Computed values

Calculations on Ag₄Cd₂Sn₂Te₇Se [P1, No. 1] (close pair) with GAM (remark: doubtful: it includes the strain energy of another functional's geometry) yield a pair association energy (negative favors association) of -0.013 eV.
Calculations on Mg substituting for Co in PtCoO2 [R-3m] (1 in 7) with r²SCAN yield an electronic DOS in a window of about ±0.4 eV centered on the Fermi energy of 0.221 states/eV per atom.
Calculations on Cd₂SnS₄ [I4̄, No. 82] with HSE06 yield a mass per unit volume of 4.274 g/cm^3, a ⟨dNN⟩ of 2.447 Å, an a of 5.637 Å, a c of 11.54 Å and a mean separation ⟨d⟩ between sulfur and its 3 closest neighbors of 2.506 Å.
With HSE06, we obtain for Sc₂Si₃ [Fdd2, No. 43] an electronic DOS in a window of about ±0.4 eV centered on the Fermi energy of 0.286 states/eV per atom.
With HSE06, we obtain for a (0 0 1)-oriented surface of BaWN₃ [C2/m, No. 12] (12.4 Å film) an ionization energy of 3.8 eV.
Calculations on Sc₂SbAsO₈ [P1̄, No. 2] with M06-HF yield a strong-absorption edge at α = 10 × 10⁴ cm⁻¹ of 12.81 eV, a reflectance at 589 nm of 5.790 %, an index of refraction at 589 nm of 1.634, an extinction coefficient κ (λ = 589 nm) of 0.000, an index of refraction at 193 nm of 1.694 and an extinction coefficient κ (λ = 193 nm) of 0.000.
Calculations on ScZrTaO₆ [P4₂nm, No. 102] with r²SCAN+D3(BJ) yield a cell volume per atom of 12 A^3/atom.
Calculations on a (1 1 0)-oriented surface of Ca₄AgCuN₂ [Amm2, No. 38] (5.7 Å film) with HSE06 (remark: doubtful: it includes the strain energy of another functional's geometry) yield a surface energy per unit area of 1.0 J m⁻².
With PBEsol, we obtain for an Al atom occupying a Cu lattice site (site 1 of 2) in tetragonal Cu₃AsS₄ (1 in 12) a ΔE_sub of -1.1 eV.
With optB86b-vdW, we obtain for a neutral W antisite on the Y site in LiYW₂O₈ [P2/c, No. 13] (48-atom cell) a cell spin magnetic moment of 2.999 μ_B and a highest spin magnetic moment among all atomic sites of 1.992 μ_B.
With HSE06, we obtain for a Rb atom occupying a Ba lattice site in BaAgSeF [P4/nmm, No. 129] (1 in 8) a theoretical widest gap in the density of states around EF of 2.176 eV and a theoretical electronic gap between occupied and empty levels of 0.000 eV.
Calculations on a (1 0 1)-oriented surface of Rh₅Cu [P4/mmm, No. 123] (7.8 Å film) with PBEsol yield an electronic DOS in a window of about ±0.2 eV centered on the Fermi energy of 1.560 states/eV per atom.
With HSE06, we obtain for a neutral Zn vacancy in Hf₄ZnGaN₂ [P6̄m2, No. 187] (32-atom cell, from the pure elements) (remark: doubtful: it includes the strain energy of another functional's geometry) an E_form of 2.6 eV.
Calculations on a (0 1 0)-oriented surface of TiW [Cmme, No. 67] (6.8 Å film) with r²SCAN yield a work function φ of 4.7 eV.
Calculations on a (1 1 0)-oriented surface of MoPt₂Ag [P4/mmm, No. 123] (7.9 Å film) with r²SCAN+SOC yield a work function φ of 4.8 eV.
Calculations on Cu₂HfSe₃ [C2/m, No. 12] with r²SCAN yield an enthalpy of formation of -0.9 eV/atom.